Calculated properties

Co2SbTe3 in Pm; r²SCAN; Curie temperature 268 K; spin wave stiffness 2000 meV Å²; exchange stiffness 6.3 pJ/m